First-principles data

| Compound | Space group | Theory | Result |
|---|---|---|---|
| C10H14N2O2S | P-1 | r2SCAN+rVV10 | modulus of rigidity 3.6 GPa; Young's modulus (Y) 9.7 GPa; Poisson ratio 0.36; mass per unit volume 1.37 g/cm³; hydrostatic bulk modulus 11.0 GPa; universal anisotropic index 2.6 |
| Sr2Pd2Sb3 | Cmcm | r2SCAN+rVV10 | avg. Bader vol. (Sr) 19.2 Å³; avg. Bader vol. (Pd) 21.1 Å³; avg. Bader vol. (Sb) 32.7 Å³ |